First-principles data

crystal  case  theory  remark  out-of-plane IR intensity per cell [km/mol]
otherwise H-passivated (110) surface of Si  band of the symmetric Si-Cl stretch of Cl bonded to Si (mixed with the Si-Si stretch of SiH bonded to two Cl and Si; one mode per cell) at the reacting site after the step SiH2Cl2(g) → SiHCl2* + H* (at two bonded surface atoms (bare Si and bare Si)), supercell cross-section 1.3 nm²  r²SCAN+rVV10  not checked against measurements; this method's intensities are noisy on Si and Ge, and weak ones by twofold or more; the product may have lower forms  31